First-principles data

Compound & Symmetry & Case & Functional & Surface energy σ [J/m^2] \\
\hline
RuTlF6 & R-3m & (11-20) surface, 11.5 Å film & SevenNet-0 (machine-learned potential) & 0.08 \\